We ran r2SCAN on r2SCAN+rVV10 geometries on a surface Pd atom (bonded to 9 Pd, and to Ru of the adsorbate; 0.1 Å above the adsorbate-free surface's top heavy atom; one of 2 alike) beside intact adsorbed Ru(EtCp)2 on adsorbate-free Pd (111) facet (adsorption density 0.95 nm⁻²) (remark: partly dissociated, with a bond stretched by over 18%) and found that its Pd Bader charge (ground state) is -0.10 e, its atoms-in-molecules (AIM) charge on Pd with the core vacancy present and its charge counted is 0.10 e and its initial-state Pd 3d5/2 CLS range over like atoms (max − min) is 0.33 eV.